1T-HfS₂, Ge replacing S (Ge_S) / DD-RSH-CAM (remark: a further charge may be stable) / maximum stable charge state 4 e
Si₂H₆* → SiH₃SiH₂* + H* on Mo(110) precovered with 5.3 Cl/nm², 1.12 nm² cell / harmonic transition-state theory on r²SCAN+rVV10//rev-vdW-DF2 (remark: the same calculation in rev-vdW-DF2 missed its lab check on clean surfaces' barriers; the layer rearranges into a higher form than its reference, and a lower one may exist; an adsorbate has partly split; an adsorbed state may be short-lived) / log10 of the reverse rate constant in s⁻¹ at 300 °C, per site at unit coverages 13.1
Ru(CO)₂/Ru(101̄5) adsorption system / rev-vdW-DF2 / net Bader charge of the adsorbate -0.63 e / ΔΦ (after minus before adsorption) at one adsorbate per 1.35 nm² 0.49 eV / ω_max of the adsorbate (harmonic) 1771 cm-1
the aqueous cleavage of the Si-O bond of SiF3-OSiH3 (a cluster model of SiO2) by water (helped by F⁻), 3 further explicit waters, etchant at 1 mol/L, an alternative to the lowest path found, associative path / ωB97M-V/SMD//B3LYP-D4 (remark: this method missed its lab check; rough, as a constrained structure stands in for a saddle) / ΔG‡ at 25 °C (maximum rise in G from the reactants or any prior minimum) 66.0 kJ/mol
gaseous NbI3, 10 Pa in 100 Pa of N2 / unimolecular rate theory on ωB97M(2)//PBE0-D3(BJ) (remark: the same calculation in ωB97M-V missed its lab check on main-group rates) / upper-limit log10 k_tot (k_tot in s⁻¹), single-step unimolecular dissociation, all channels, 100 °C -25.7 / upper-limit log10 k_tot (k_tot in s⁻¹), single-step unimolecular dissociation, all channels, 200 °C -17.7 / upper-limit log10 k_tot (k_tot in s⁻¹), single-step unimolecular dissociation, all channels, 300 °C -12.6 / upper-limit log10 k_tot (k_tot in s⁻¹), single-step unimolecular dissociation, all channels, 400 °C -9.1 / temperature at which the upper bound on the total single-step unimolecular decomposition rate constant reaches 0.01 s⁻¹ 785 °C
amorphous InGaZnO4, Zn atom (bonded to 5 O; 2.81 Å from the defect) at an O vacancy holding two H (charge 0; as two H on metals; the missing O was bonded to 3 In and 1 Zn; nearest metals Zn at 1.9 Å, In at 2.2 Å, In at 2.2 Å, In at 2.3 Å and Zn at 3.0 Å) / DFT (r2SCAN) (remark: not checked against measurements; a learned potential made the glass; with the core hole its sign may differ) / initial-state Zn 1s core-level binding energy shift relative to the Zn average in the defect-free film 0.12 eV / initial-state Zn 1s core-level binding energy shift relative to the same atom in the defect-free structure 0.10 eV
aqueous conversion of [Ag(H2O)5]⁺ (trigonal bipyramidal, singlet) to [Ag(H2O)3]⁺ (trigonal planar, singlet), balanced by liquid water / PBE0-D3(BJ)/SMD//B3LYP-D4 with no outer waters (remark: not checked against measurements; a structure keeps a stray imaginary mode) / standard-state Gibbs free energy change (25 °C) -7.2 kJ/mol
Y-doped zinc-blende Al₀.₇₅Sc₀.₂₅N (4.17% of cations replaced), stress-free, one quasi-random Al34Sc12Y2N48 cell / r²SCAN+rVV10 (remark: not checked against measurements) / energy relative to the wurtzite phase 114.8 meV per formula unit
(Mg, Ta) co-doped anatase TiO₂ (1 Mg_Ti + 2 Ta_Ti in 8 f.u.), lowest arrangement found, stress-free, space group Cm, the ideal anatase cell's axes a ≤ b, single domain at 0 K and fixed strain / DFT-PBEsol (remark: the same calculation in r2SCAN+rVV10 missed its lab check; the cell is polar, so this may be a frozen ferroelectric's response) / dielectric constant along b between fields of ±1 MV/cm 74.3 / induced polarization along b at 1 MV/cm (stiffer sense) 6.36 μC cm⁻² / dielectric energy density at 1 MV/cm applied in the less easily polarised sense of the b axis 2.77 J/cm³ / change in polarization on applying 1 MV/cm along the softer of the ±b directions 6.62 μC cm⁻² / energy-storage density W at E = 1 MV/cm (E ∥ b, softer polarity) 2.89 J/cm³
the gas-phase reaction MoCp(allyl)(CO)2 → MoCp(allyl)(CO) + CO / a collision-limit estimate on PBE0-D3(BJ) (remark: not checked against measurements; a ground state's spin is unsure) / upper-limit estimate of log10(k∞ / s⁻¹) at T = 200 °C -6.0 / upper-limit estimate of log10(k∞ / s⁻¹) at T = 300 °C -1.7 / upper-limit estimate of log10(k∞ / s⁻¹) at T = 400 °C 1.3
an isolated pair of neutral B and Mo atoms, lowest electronic state found, classical scattering by the repulsive part of the potential, by centre-of-mass energy / scalar-relativistic r²SCAN (remark: not checked against measurements) / momentum transfer cross-section σmt at a collision energy of 100 eV 2.34 Å² / momentum transfer cross-section σmt at a collision energy of 300 eV 1.34 Å² / momentum transfer cross-section σmt at a collision energy of 1000 eV 0.609 Å² / momentum transfer cross-section σmt at a collision energy of 3000 eV 0.260 Å²
gas-phase dissociative ionization e⁻ + InMe(PH3) → In(PH3) + CH3⁺ + 2 e⁻ / B2GP-PLYP-D3(BJ)//ωB97X-D3(BJ) (remark: not checked against measurements) / thermochemical onset at 0 K 11.99 eV
one-layer-thick 2D MoS₂, one impact of a neutral 5 eV H atom, incident along the normal, aimed at a point 0.1 Å from the highest Mo atom, on a line that passes 1.77 Å from S at the top and 1.80 Å from S at the top, slab at 0 K, at the moment of the greatest force on the projectile / PBEsol on r²SCAN geometries (remark: not checked against measurements; one trajectory, not a mean) / potential energy relative to the slab at rest and the projectile at infinity 4.72 eV
Cu(111) (clean surface), ordered monolayer of the amine C8H19N (R-NH2 → RNH2*, R = octyl), 4.55 molecules per nm², 1 per cell / rev-vdW-DF2 (remark: this kind of calculation missed its lab check; such tilts were far too large) / tilt angle of the tails relative to the surface normal 35 deg
Ge(111) with a single hydrogen atom chemisorbed on each first-layer germanium atom, etch step (*Ge)3GeH + H2O(g) → (*Ge)3Ge(OH) + H2(g) (H2O replacing H), 1.25 nm² cell / transition-state theory on HSE06-D3(BJ)//r²SCAN+rVV10 (remark: r2SCAN+rVV10 missed its lab check on barriers) / common logarithm of the rate in s⁻¹ per empty site for crossing the barrier from the gas at 1 Torr and 25 °C -25.0 / common logarithm of the rate in s⁻¹ per empty site for crossing the barrier from the gas at 1 Torr and 250 °C -13.1 / common logarithm of the rate in s⁻¹ per empty site for crossing the barrier from the gas at 1 Torr and 600 °C -6.6 / log10 of the forward rate constant (s⁻¹) at 25 °C, starting from the adsorbed reactant -18.8
interstitial H in amorphous In-Ga-Zn oxide (In:Ga:Zn = 3:2:1), 174-atom sample no. 6 / hybrid DFT (HSE06) (remark: a learned potential made the glass; the activation energy is too high, to judge by measurements) / long-range diffusion barrier relative to the most stable site, q = +1 1.41 eV